Calculated properties

Crystal  Space group  Case  Functional  Result
D019 Fe3Ga  #194  substitutional Ag impurity at the Fe site (AgFe), x_Ag = 16.7%  rMS-RPBEl  density of states within about 0.4 eV of the Fermi level 0.537 states/eV per atom; spin polarisation near the Fermi level -27.62 %; net spin moment of the cell 11.93 μB; largest spin moment on one atom 2.480 μB
Cr3Si-type Nb3Pt  -  substitutional Gd impurity at the Nb site (GdNb), substitution level 1/24  PBEsol+U  density of states within about 0.4 eV of the Fermi level 1.025 states/eV per atom; spin polarisation near the Fermi level 0.35 %; net spin moment of the cell 7.025 μB; largest spin moment on one atom 6.936 μB
SrPtAl6  #123  neutral vacancy on the Pt sublattice (VPt), 32-atom host supercell  hybrid DFT (HSE06)  density of states within about 0.4 eV of the Fermi level 0.257 states/eV per atom
Pd2P  #36  substitutional Te impurity at the P site (TeP) (9-fold site), x_Te = 25%  DFT (LDA)  density of states within about 0.4 eV of the Fermi level 0.359 states/eV per atom
TiMo3N4  #194  substitutional C impurity at the N site (CN) (next to 6 Mo), x_C = 4.17%  DFT-PBEsol  density of states within about 0.4 eV of the Fermi level 0.439 states/eV per atom
PdAgO3  #65  neutral vacancy on the O sublattice (VO) (3-fold site), 30-atom host supercell  HSEsol  density of states within about 0.4 eV of the Fermi level 0.246 states/eV per atom
Nb3Te  #223  substitutional As impurity at the Nb site (AsNb), x_As = 8.33%  MS-B86bl  density of states within about 0.4 eV of the Fermi level 0.580 states/eV per atom
TaW3S7Te  P3m1  Br substituting for S (site 4 of 7), 1 in 28  rev-vdW-DF2  density of states within about 0.4 eV of the Fermi level 0.311 states/eV per atom